Computed values

a shorted capacitor of polar (Pca21) Hf0.5Zr0.5O2 (001) between W(110) electrodes (8 cation planes thick, ordered alloy, bcc W strained to fit the film, abrupt single-domain model, polarization counted from cubic fluorite, with Mo in place of the metal of the electrode's first plane at its top interface, polarized away from the top interface) was studied in r2SCAN+rVV10 (remark: not checked against measurements), where its modification-induced shift of the top electron barrier height relative to the unmodified interface equals 0.07 eV.